First-principles data

[PBEsol] Co monomer on a monolayer of Pd strained pseudomorphically to Mo(110) (remark: the same calculation in r2SCAN+rVV10 missed its lab check on metal adatoms; the added element's arrangement is assumed): ΔE_ads from the free atom (negative = exothermic) = -3.641 eV
[DD-r²SCAN] monoclinic HfO2 (P21/c), N on O's site, on the O site with 3 Hf neighbours at a mean 2.08 Å, net spin 0 μB at charge +1 and 1 μB at charge 0 (remark: one charge is never the lowest (negative U); a lower electronic state was found; one vibration describes it poorly; such values missed their lab check): Huang–Rhys factor S for relaxation in charge state +1 from the geometry of charge state 0 = 33, 1D effective phonon energy ħΩ, charge +1, +1/0 CCD = 67 meV, Huang–Rhys factor S for relaxation in charge state 0 from the geometry of charge state +1 = 110, 1D effective phonon energy ħΩ, charge 0, +1/0 CCD = 37 meV
[LC-ωPBE-D3(BJ)/SMD//B3LYP-D4] neutral Si–Sn bond hydrolysis in SiF3–SnH3 (SiGeSn cluster model) in water, pure water, 3 explicit water molecules added, via the associative pathway (remark: this method missed its lab check): free energy of the H-transfer transition state TS4 relative to the isolated reactants at 25 °C = 47.0 kJ mol⁻¹, relative Gibbs energy of the post-reaction complex (25 °C, separated reactants as zero) = -67.3 kJ mol⁻¹
[PBEsol on r²SCAN geometries] gallium arsenide (F-43m, no. 216), antiphase boundary on (110), translated along the interface relative to the ideal geometry (remark: not checked against measurements): planar fault energy = 421 mJ/m²
[harmonic transition-state theory on r²SCAN+rVV10//rev-vdW-DF2] RuF5* + B* -> RuF4* + BF* on Ru (0001) (remark: the same calculation in rev-vdW-DF2 missed its lab check on barriers; further bonds break past the saddle): log10 k_fwd (s⁻¹ per site, unit coverages) at 200 °C = 4.4, log10 k_fwd (s⁻¹ per site, unit coverages) at 300 °C = 5.8, log10 k_fwd (s⁻¹ per site, unit coverages) at 400 °C = 6.8, lg(k_rev/s⁻¹) at 300 °C, site-normalised, unit coverages = -8.9
[ωB97M-V//ωB97X-D3(BJ)] gaseous ScCl2(NHMe2), name: dichloro(dimethylamine)scandium (remark: not checked against measurements): adiabatic ionisation potential (AIP) = 6.01 eV
[ωB97M-V//ωB97X-D3(BJ)] the gas-phase dissociation SiH3(NH2)⁺ → SiH3 + NH2⁺ (remark: not checked against measurements): 0 K dissociation energy = 6.03 eV
[harmonic transition-state theory on RPBE//rev-vdW-DF2] Ti(CH3)Br3* + H* → TiBr3* + CH4* on Al-terminated Al3Ti(110) (remark: the program warned about an electronic state): lg(k_rev/s⁻¹) at 300 °C, site-normalised, unit coverages = -2.2
[r²SCAN molecular dynamics] bare W(100) slab, one impact of a neutral 15 eV He atom, incidence: normal, impact parameters: 1.81 Å and 1.89 Å (two first-layer W atoms), slab temperature: 0 K, depth origin: topmost host atom, positive downward (remark: one trajectory, not a mean): kinetic energy of the substrate at t = 301.3 fs = 2.96 eV
[rev-vdW-DF2] SiHOC(CH3)(CHC(CH3)(O))/CoSi(100) (Co/Si termination) (remark: this method missed its lab check): formation energy relative to CH4(g), H2O(g), SiH4(g) and H2(g) = 2.70 eV
[HSE06-D3(BJ)//r²SCAN+rVV10] (111)-oriented SrF2 surface, reaction Sr* + 2 F* + CH3OH(g) → Sr vacancy + SrF(OCH3)(g) + HF(g) at a top Sr atom (originally bonded to 7 F), 1.29 nm² slab cell (remark: r2SCAN+rVV10 missed its lab check on which materials etch): overall reaction energy per removed atom = 7.33 eV
[HSE06-D3//r²SCAN+rVV10] N* on clean β-Si3N4(0001), coverage of 0.67 nm⁻² (remark: not checked against measurements; the surface is metastable, as it has a lower form): electronic adsorption energy ΔE_ads, exothermic negative = -3.52 eV, energy of adsorption from half an isolated N2 molecule = 1.39 eV
[r2SCAN] anatase titanium dioxide (I41/amd, no. 141), Sn replacing Ti (Sn_Ti), defect charge of 0: 4-atom average of the O net atomic charge (Bader) at 2.0 Å from the defect center = -1.21 e, 2-atom average of the O net atomic charge (Bader) at 2.1 Å from the defect center = -1.21 e, 4-atom average of the Ti net atomic charge (Bader) at 3.1 Å from the defect center = 2.33 e, 4-atom average of the Ti net atomic charge (Bader) at 3.8 Å from the defect center = 2.33 e, O Bader charge (one atom, 3.9 Å from the defect center) = -1.17 e
[RPBE on rescaled r²SCAN geometries] MoP (P-6m2), free-standing 1.12 nm thick (10-10) film, 8 atomic layers, unlike faces with the top one P-terminated, with 9.7 N atoms/nm² adsorbed in an ordered layer on the top face: N(EF) per atom of the conductor = 0.498 states/(eV atom)
[ωB97M-V/SMD//B3LYP-D4] sixth intermediate in the aqueous cleavage of the Si-N bond of SiH(NH2)2-NHSiH3 (a cluster model of hydrogen-rich nitride or polysilazane) by water (helped by H3PO4), 3 further explicit waters, etchant at 1 mol/L, associative path; at this point: adduct: Si-N Wiberg bond order (bond to the leaving group) = 0.46, intrinsic atomic orbital (IAO) charge on the Si center = 1.53 e, intrinsic atomic orbital (IAO) charge of the departing nitrogen = -0.94 e, bond order (Wiberg) of the new Si–O linkage = 0.80
[scalar-relativistic r²SCAN] an isolated pair of neutral Be and Ir atoms, lowest electronic state found, positive if the Ir end is positive: dipole moment at R = 0.45 Å = -1.12 D, dipole moment at R = 0.5 Å = -1.02 D, dipole moment at R = 0.6 Å = -0.92 D, dipole moment at R = 0.7 Å = -1.06 D, dipole moment at R = 0.8 Å = -1.51 D, dipole moment at R = 0.9 Å = -1.96 D